DFT results

Compound & Symmetry & System & Method & Remark & LTC at 300 K with the defect modelled as massless and altering only the interatomic force constants [W/(m·K)] \\
\hline
4H-SiC & P63mc & interstitial Fe, 4H polytype, charge -2, no free-carrier scattering, 1e20 defects/cm³, averaged over directions & r2SCAN + T-matrix and Boltzmann transport & this method missed its lab check on dopants that give free carriers; the defect's scattering is probably a little low & 306 \\